DFT results

At the DD-r2SCAN level, a vacancy on the aluminum sublattice in alpha-Al₂O₃ (total magnetic moment 2 μB for q = -1 and 1 μB for q = -2, metastable configuration at q = -1) shows a transition level above valence band (-1/-2) of 2.72 eV and a transition level below conduction band (-1/-2) of 7.43 eV.

According to optB88-vdW//rev-vdW-DF2, AlCl₂I/Al₃Ti(110) (Al-terminated) (remark: the same calculation in rev-vdW-DF2 missed its lab check) has an adsorption energy (negative if bound) of -2.18 eV and a formation energy (against Al(s), HCl(g), HI(g) and H2(g)) of -5.34 eV.

At the DD-PBE0 on HSE06 geometries level, a vacancy of Zn next to interstitial H in wurtzite ZnO [P63mc] (charge 0, spin 1/2, about C1 symmetry, nucleus: O with 3 Zn at 2.00 to 2.01 Å, with the most spin) shows an isotropic ¹⁷O hyperfine coupling a of -50.3 MHz, an axial ¹⁷O hyperfine coupling b (A∥ = a + 2b) of -121 MHz, a quadrupole coupling eQVzz/h of ¹⁷O of -12.7 MHz and a net spin on the atom (in its Voronoi cell) of 0.819 electrons.

At the HSE06 (relaxed in HSE06) level, one N atom replacing one O atom in amorphous In-Ga-Zn oxide (In:Ga:Zn atomic ratio 2:2:1) (on a threefold-coordinated O site with Ga (1.83, 1.87 Å) and In (2.19 Å) neighbors in the pristine host) (remark: a learned potential made the glass; not checked against measurements, and a related check on crystals missed; one site in one model) shows a transition level below conduction band (+1/0) of 0.92 eV, a transition level below conduction band (0/-1) of 0.79 eV, a transition level above valence band (+1/-1) of 1.81 eV, a transition level above valence band (+1/0) of 1.75 eV and a transition level above valence band (0/-1) of 1.88 eV.

According to r2SCAN, an O atom (bonded to 3 Ga; 3.73 Å from the defect) at interstitial H (charge +1; as a hydroxyl; nearest metals Ga at 2.5 Å, Ga at 2.5 Å, Zn at 2.5 Å, Zn at 2.5 Å and Ga at 2.6 Å) in a-Ga-Zn-O (cation ratio Ga:Zn = 5:1) (remark: not checked against measurements; a learned potential made the glass; includes a lasting rearrangement of the glass; without the cell's charged background, about 0.2 eV higher per unit of positive charge; with the core hole its sign may differ) has an initial-state O 1s binding-energy shift (relative to its element's mean in the defect-free film) of 0.50 eV and an initial-state O 1s binding-energy shift (relative to the same atom without the defect) of 0.18 eV.

According to transition-state theory with Eckart tunneling on PW6B95-D3(BJ)//ωB97X-D3(BJ), the oxidative addition RhCl₃(g) + SiH₄(g) → RhH(SiH₃)Cl₃(g) (remark: the same calculation in ωB97M-V missed its lab check on rates; a ground state's spin is unsure; overstated, as the saddle lies below the reactants; may be far slower at low pressure) has a log10 of the rate constant in cm³ molecule⁻¹ s⁻¹ (100 °C, high-pressure limit) of -9.4, a log10 of the rate constant in cm³ molecule⁻¹ s⁻¹ (200 °C, high-pressure limit) of -9.5, a log10 of the rate constant in cm³ molecule⁻¹ s⁻¹ (300 °C, high-pressure limit) of -9.8 and a log10 of the rate constant in cm³ molecule⁻¹ s⁻¹ (400 °C, high-pressure limit) of -10.3.

At the ωB97M-V//ωB97X-D3(BJ) level, the gas-phase dissociative electron attachment e⁻ + HfF2Cl2 → HfF2Cl + Cl⁻ (remark: not checked against measurements) shows a thermochemical threshold energy at 0 K of 1.71 eV.

According to HSE06-D3(BJ)//r2SCAN+rVV10, the etch step (*O)2Si(CH3)2 + HF(g) + H2O(g) → (*O)2SiF(CH3) + CH4(g) + H2O(g) (HF replacing CH3, with H2O as the proton's relay) on a-SiO₂ (4.1 Si-CH₃/nm²) (at the Si atom initially bonded to two O (1.64, 1.65 Å) and two C (1.84, 1.85 Å), 1.85 Å bond cleaved, 1.45 nm² surface cell) (remark: not checked against measurements; one patch of a glass that a learned potential made; one site of one small amorphous model) has a co-adsorption energy of both molecules before reaction (negative if bound) of -0.95 eV and a reaction energy (from the separated reactants to the separated products, at the best site found) of -2.17 eV.

According to rev-vdW-DF2, Al(CH₃)Cl₂ adsorbed on Al₃Sc(111) exposing both Al and Sc atoms has a shortest bond from adsorbate Al to surface Al of 2.65 Å, a shortest bond from adsorbate Al to surface Sc of 3.15 Å, a shortest bond from adsorbate Cl to surface Sc of 2.63 Å, a shortest bond from adsorbate Cl to surface Al of 2.78 Å, a Al-C bond length within the adsorbate of 1.96 Å and a C-H bond length within the adsorbate of 1.10 Å.

At the HISS level, As on Si's site in beta-Si3N4 [P63/m] (net spin 1 μB at charge 0 and 0 μB at charge -1, in a metastable form at charge 0) (remark: it has rearranged away from the named sites; one charge is never the lowest (negative U); this method missed its lab check) shows a transition level above valence band (0/-1) of 2.27 eV and a transition level below conduction band (0/-1) of 4.36 eV.

At the transition-state theory on ωB97M-V//r2SCAN+rVV10 level, the reaction O-[C3H9Si]* + Ru(EtCp)2 → O-Ru(EtCp)* + [C3H9Si]EtCp (Ru(EtCp)2 = bis(ethylcyclopentadienyl)ruthenium) at a full inhibitor layer of (dimethylamino)trimethylsilane (bound by SiMe3(NMe2) + H* → SiC3H9* + C2H7N; 3.0 per nm²) on hydroxylated m-ZrO₂(1̄11) slab carrying 4.5 bridging OH per nm² (cell footprint 1.33 nm², gas pressure set to 10 Pa) (remark: not checked against measurements; from a constrained structure, not a true saddle; with estimated vibrations) shows a log10 of the rate constant of the reaction from the adsorbed state in s⁻¹ (250 °C) of -52.5.

According to PBE0-D3(BJ)//ωB97X-D3(BJ), gas-phase ligand exchange between SiH(CH₃)₃ and BH₃ to form SiH₂(CH₃)₂ and BH₂CH₃ (remark: not checked against measurements) has an activation enthalpy at 298 K (from separated reactants, singlet path) of 29.6 kJ/mol.

According to harmonic transition-state theory on r2SCAN+rVV10//rev-vdW-DF2, the loss of one H atom from adsorbed CH₃CH(CH₂)CH₂ to the Al/Ir-terminated IrAl(110) surface, leaving CH₃C(CH₂)CH₂* and H* (remark: the same calculation in rev-vdW-DF2 missed its lab check on barriers) has a log10 of the forward rate constant in s⁻¹ (200 °C) of 6.2, a log10 of the forward rate constant in s⁻¹ (300 °C) of 7.2, a log10 of the forward rate constant in s⁻¹ (400 °C) of 8.0 and a log10 of the backward rate constant in s⁻¹ (300 °C, per site at unit coverages) of -0.5.

At the RPBE//r2SCAN+rVV10 level, RuO4 adsorbed on TiN(111):NH (one NH in each N site of the next layer to grow) (lateral cell area: 0.93 nm²) (remark: not checked against measurements; a structure isn't fully relaxed; includes a rearrangement of the surface) shows a molecular adsorption energy (negative if bound) of -1.64 eV.

At the rev-vdW-DF2 level, the reaction CpH* → (Cp)* + H* on Al/Ni-terminated NiAl(110) shows a C-H distance in the transition state (breaking bond) of 1.57 Å, a magnitude of the transition state's imaginary frequency (rigid slab) of 523 cm-1, a net Bader charge on the adsorbate in the transition state of -0.33 e and a zero-point correction to the forward barrier of -0.18 eV.

At the r2SCAN+rVV10 level, a single Cu_ad on Si(111) with all top-layer Si atoms singly F-terminated (remark: this method missed its lab check on metal adatoms; the adatom is metastable, as it's lower once it enters or rearranges the surface; may depend on the cell and k-mesh; an idealized termination) shows an adsorption energy from the free atom (negative if bound) of -1.195 eV.